Computed values

At the RPBE//rev-vdW-DF2 level, scission of surface-bound CNH$_2$ into surface-bound NH$_2$ and a carbon adatom on Mo(111) shows an activation barrier from the adsorbed reactant of 0.82 eV.
At the rev-vdW-DF2 level, the reaction Ru(C2H5)F4* → RuF4* + C2H5* on Ru(0001) (remark: this method missed its lab check; the saddle has no imaginary mode on a rigid slab; further bonds break past the saddle) shows an activation barrier from the adsorbed reactant of 0.36 eV.